[hybrid DFT (HSE06)] Ag2Cr3TaS8 in P2/m, neutral Cr vacancy (site 1 of 2), 28-atom cell, from the pure elements (remark: not the ground state; doubtful: it includes the strain energy of another functional's geometry): ΔE_f = 5.7 eV
[SevenNet-0 (machine-learned potential)] HgZn7S6Se2 in P3m1, neutral Zn vacancy (site 6 of 7), 48-atom cell, from the pure elements: ΔE_f = 2.6 eV
[DFT (PBEsol)] Cu2TeCl6, neutral Cu-on-Te antisite in a sheet, 36-atom cell, μ_i = μ_i(pure element): ΔE_f = 0.9 eV
[DFT (r2SCAN)] MoTa2N3 in P-62m, neutral Ta-on-Mo antisite, 36-atom cell, μ_i = μ_i(pure element): ΔE_f = -2.2 eV
[DFT (r2SCAN)] Ir2Nb2Ca in I4/mmm, neutral Ca-on-Ir antisite, 25-atom cell, μ_i = μ_i(pure element): ΔE_f = 5.7 eV
[DFT (PBEsol)] Co2RhIr in I-4m2, neutral vacancy on the Co sublattice (site 2 of 2), 36-atom cell, μ_i = μ_i(pure element): ΔE_f = 1.7 eV
[r2SCAN+rVV10] Co2NiTe4 in I4_1/amd, neutral Ni self-interstitial, 28-atom cell, μ_i = μ_i(pure element) (remark: doubtful: it includes the strain energy of another functional's geometry): ΔE_f = 0.4 eV
[DFT (r2SCAN)] Ga7P4AsSb2 in Cm, neutral As-on-Sb antisite (site 2 of 2), 28-atom cell, μ_i = μ_i(pure element): ΔE_f = -0.6 eV